DFT results

[r2SCAN+rVV10] uncovered (111) face of copper, surface Cu atom (bonded to 9 Cu, and to Cl of the adsorbate; level with the adsorbate-free surface's top heavy atom; one of 8 alike) beside reacted PCl3 (split into P (on Cu) and 3 × Cl (on Cu)), at a coverage of 1.14/nm² (remark: other products may be lower): lower end of the Cu–Cu bond-length range = 2.47 Å, largest bonded Cu–Cu distance = 2.62 Å, copper–chlorine bond distance to the adsorbate = 2.34 Å